Calculations on the gas-phase DEA reaction InH2(NH3) + e⁻ → InH(NH3) + H⁻ with CCSD(T)//ωB97X-D3(BJ) (remark: not checked against measurements) yield a thermochemical threshold energy at 0 K of 0.89 eV. Calculations on an adlayer of atomic N on Mo/N-terminated β-Mo2N(001) (1.08 nm² cell) with rev-vdW-DF2 yield a work function (16.7 per nm²) of 7.92 eV and a mean Bader charge per adsorbate (16.7 per nm²) of -0.85 e.